We ran PBE+D3(BJ) on Hf<sub>2</sub>N<sub>2</sub>ClBr [R3m, no. 160] and found that its m<sub>h</sub>* (harmonic average over directions) is 1.103 m_0, its Hill shear modulus is 25.60 GPa, its VRH Young's modulus is 66.64 GPa, its elastic stiffness constant C<sub>11</sub> is 182.9 GPa and its elastic stiffness constant C<sub>12</sub> is 86.04 GPa. When a Cd substitutional on Li in lithium fluoride (LiF) [Fm-3m, no. 225] (substitution level 1/16) is calculated with revPBE+D3(BJ), the total spin magnetic moment of the cell is 0.998 Bohr magnetons and the max. atomic spin moment m<sub>s</sub> is 0.419 Bohr magnetons. When a neutral H interstitial in rutile MgF2 [P42/mnm] (24-atom cell) is calculated with PBEsol, the total spin magnetic moment of the cell is 1 Bohr magnetons and the max. atomic spin moment m<sub>s</sub> is 0.583 Bohr magnetons. We ran HSE06@PBE on the (001) surface of AlTaO4 [P2/c] (9.8 Å film) and found that its calculated lowest direct band-gap energy E<sub>dir</sub> is 4.867 eV. When Ti<sub>3</sub>Cr<sub>2</sub>N<sub>5</sub>(100) surface [C2/m, no. 12] (4.2 Å thick) is calculated with PBEsol, the surface energy σ is 2.55 J/m². When a Hg substitutional on Na in nitratine (nitrate of soda) [R-3c, no. 167] (substitution level 1/8) is calculated with PBE, the energy of substitution is 4.22 eV. We ran rev-vdW-DF2 on a sheet of MnBi2P2I2 [R-3m] (1 layer) (remark: doubtful) and found that its DOS within ~0.2 eV of E<sub>F</sub> is 0.139 states/eV per atom and its degree of spin polarisation around E<sub>F</sub> is -13.92 %. We ran LDA on a two-dimensional crystal of HfPtSSe<sub>3</sub> [Pm, no. 6] (1-layer slab) and found that its energy of cleavage is 0.35 J/m². When Ni<sub>3</sub>Ge<sub>2</sub>(11-20) surface [P-6m2, no. 187] (3.9 Å thick) is calculated with PBEsol, the work function is 4.79 eV. We ran PBE+D3(BJ) on a sheet of TaPbPCl [P3m1] (2 layers) and found that its mean nearest-neighbour (NN) spacing is 2.541 Å, its vertical distance between the top and bottom atoms is 15.45 Å and its average spacing between adjacent layers is 9.514 Å. When InBiSb2Se2Te4 [Pm] is calculated with PBEsol+D3 (remark: doubtful: it includes the strain energy of another functional's geometry), the formation energy is -0.19 eV per atom. When zinc-blende tantalum(IV) carbide(110) surface (10.2 Å thick) is calculated with PBEsol, the work function is 4.07 eV. When TaC (Fm-3m) is measured, the work function is 3.8 eV.